First-principles data

Task: estimate the r2SCAN+U shifted to the HSE06 gap result for FeBPO4(OH)2 [P3221].
Answer: direct absorption edge (α = 1 μm⁻¹) 4.27 eV, calculated E$_{onset}$ − E$_g$ 0.25 eV, direct absorption edge (α = 10 μm⁻¹) 7.60 eV, linear absorption coefficient (direct transitions, 589 nm) 0.00 per μm and ideal PCE at 0.5 μm absorber thickness (direct transitions only) 0.0 %

Task: estimate the r2SCAN shifted to the HSE06 gap result for Ca$_3$Cu$_3$As$_4$O$_{16}$ [C2].
Answer: direct absorption edge (α = 1 μm⁻¹) 3.92 eV, calculated E$_{onset}$ − E$_g$ 0.14 eV, direct absorption edge (α = 10 μm⁻¹) 4.09 eV, linear absorption coefficient (direct transitions, 589 nm) 0.00 per μm and ideal PCE at 0.5 μm absorber thickness (direct transitions only) 0.1 %

Q: What does r2SCAN+U shifted to the HSE06 gap give for UTlLiBr$_6$ [P-31c]?
A: The direct absorption edge (α = 1 μm⁻¹) is 2.96 eV, the calculated E$_{onset}$ − E$_g$ is 0.19 eV, the direct absorption edge (α = 10 μm⁻¹) is 4.55 eV, the linear absorption coefficient (direct transitions, 589 nm) is 0.00 per μm and the ideal PCE at 0.5 μm absorber thickness (direct transitions only) is 3.3 %.

Q: What does r2SCAN shifted to the HSE06 gap give for Cs2CaP2O6 [R-3m]?
A: The direct absorption edge (α = 1 μm⁻¹) is 7.31 eV, the calculated E$_{onset}$ − E$_g$ is 0.71 eV, the direct absorption edge (α = 10 μm⁻¹) is 7.55 eV, the linear absorption coefficient (direct transitions, 589 nm) is 0.00 per μm and the ideal PCE at 0.5 μm absorber thickness (direct transitions only) is 0.0 %.

Q: What does r2SCAN shifted to the HSE06 gap give for Li2InGaS4 [I-4]?
A: The direct absorption edge (α = 1 μm⁻¹) is 3.74 eV, the calculated E$_{onset}$ − E$_g$ is 0.06 eV, the direct absorption edge (α = 10 μm⁻¹) is 4.31 eV, the linear absorption coefficient (direct transitions, 589 nm) is 0.00 per μm and the ideal PCE at 0.5 μm absorber thickness (direct transitions only) is 0.5 %.

Task: estimate the r2SCAN+U shifted to the HSE06 gap result for Co2O3 [Pbcn].
Answer: direct absorption edge (α = 1 μm⁻¹) 3.72 eV, calculated E$_{onset}$ − E$_g$ 0.12 eV, direct absorption edge (α = 10 μm⁻¹) 3.86 eV, linear absorption coefficient (direct transitions, 589 nm) 0.00 per μm and ideal PCE at 0.5 μm absorber thickness (direct transitions only) 0.6 %

Task: estimate the r2SCAN shifted to the HSE06 gap result for Na2Te4O9 [P-1].
Answer: direct absorption edge (α = 1 μm⁻¹) 4.38 eV, calculated E$_{onset}$ − E$_g$ 0.13 eV, direct absorption edge (α = 10 μm⁻¹) 4.53 eV, linear absorption coefficient (direct transitions, 589 nm) 0.00 per μm and ideal PCE at 0.5 μm absorber thickness (direct transitions only) 0.0 %

Task: estimate the r2SCAN shifted to the HSE06 gap result for Ba$_3$Si$_2$B$_6$O$_{16}$ [P-1].
Answer: direct absorption edge (α = 1 μm⁻¹) 7.79 eV, calculated E$_{onset}$ − E$_g$ 0.42 eV, direct absorption edge (α = 10 μm⁻¹) 8.60 eV, linear absorption coefficient (direct transitions, 589 nm) 0.00 per μm and ideal PCE at 0.5 μm absorber thickness (direct transitions only) 0.0 %